* GaCrIrO$_6$ [#102]: r2SCAN+U formation energy -1.65 eV per atom
* Ca$_2$Au$_7$Zn$_{12}$ [#174]: DFT-r2SCAN nearest-neighbour bond length d(Au–Zn) 2.56 Å, nearest-neighbour bond length d(Ca–Au) 3.15 Å, nearest-neighbour bond length d(Ca–Zn) 3.25 Å
* CaY$_2$Rh$_3$ [#123]: DFT-r2SCAN bulk elastic modulus 96 GPa
* La12InSi5 [Immm]: DFT-r2SCAN La 5d PDOS at E$_F$ (states/eV/La atom) 0.97, La 4f PDOS at E$_F$ (states/eV/La atom) 0.081, In 5s PDOS at E$_F$ (states/eV/In atom) 0.007, In 5p PDOS at E$_F$ (states/eV/In atom) 0.26, Si 3p PDOS at E$_F$ (states/eV/Si atom) 0.14
* Cr$_4$WF$_{12}$ [#139]: r2SCAN+U shifted to the HSE06 gap refractive index for 589 nm light polarised normal to the c axis 1.55, refractive index at 589 nm for light polarized along c 1.56
* Ca3Au2Sn [P4/mmm]: DFT-r2SCAN spectral extent of optical hyperbolicity 0.00 eV, mean imaginary dielectric constant ε₂ due to interband transitions at wavelengths of 800 to 2500 nm 19
* Ti2PdC [R-3m]: DFT-r2SCAN volume 13.1 Å^3/atom
* HgZnGeS$_4$ [#82]: DFT-r2SCAN electron DOS effective mass 0.24 mₑ, N$_c$ at room temperature 2.9e+18 cm^-3, gap to the next-higher conduction band 1.40 eV, m$_h$ 0.99 mₑ, density-of-states mass m$_d$* for holes 2.8 mₑ, effective DOS N$_v$ (T = 300 K) 1.2e+20 cm^-3